Simulation summary

RbFe$_2$O$_2$(PO$_4$) (I$\bar{4}$2d) by DFT-r2SCAN → D$_{calc}$ 2.96 g/cc, E$_{compound}$ − E$_{competing}$ phases 76 meV atom⁻¹, cohesive energy 5.05 eV atom⁻¹